With optB86b-vdW, we obtain for a Hg(In) center (next to 1 As and 5 Sb) in In7As3Sb4 (space group C2/m, monoclinic) (substitution level 1/21) (remark: doubtful: it includes the strain energy of another functional's geometry) a ΔE_sub of 0.37 eV. Calculations on Al2MgGeN4 (space group I-42m, tetragonal) with HSE yield a computed minimum vertical band gap of 4.712 eV. Calculations on Hg4CdS2Se3 (space group Cm, monoclinic) with BLYP+D3 (remark: doubtful: it includes the strain energy of another functional's geometry) yield a ΔE_f of -0.47 eV/atom. Calculations on a Re(Si) center (site 1 of 2) in alpha-Si3N4 (space group P31c, trigonal) (substitution level 1/12) with r2SCAN+D3(BJ)-ATM yield a total magnetization of the cell of 1 Bohr magnetons and a maximum local spin moment of 0.390 Bohr magnetons.